{"formula": "TaNbFe4In2", "sg": "R-3m", "case": "+2.4% biaxial strain in the (0001) plane, other dimensions held", "xc": "PBE", "mean distance to the nearest neighbour [Å]": 2.646, "shortest distance from Ta to its first shell of neighbours [Å]": 2.635, "longest distance from Ta to its first shell of neighbours [Å]": 2.710}